{"compound": "gas-phase reaction [GaH2Et]2 → 2 GaH2Et", "method": "r2SCAN-D4//PBE0-D3(BJ)", "remark": "not checked against measurements", "Δ_dissH(298 K) [kJ/mol]": 117.5}
{"compound": "monoclinic IGZO (InGaZnO4)", "space_group": "#10", "system": "Al-on-Zn substitution (Al_Zn), Ga and Zn ordered in rows, charge +1, Cs symmetry, atom: the defect's Al, with 5 O as neighbours", "method": "r2SCAN meta-GGA", "highest single-atom vibrational wavenumber with all other atoms frozen [1/cm]": 519, "Einstein wavenumber along the intermediate principal axis (all other atoms fixed) [1/cm]": 506, "single-atom vibrational frequency in the softest direction with all other atoms frozen [1/cm]": 365}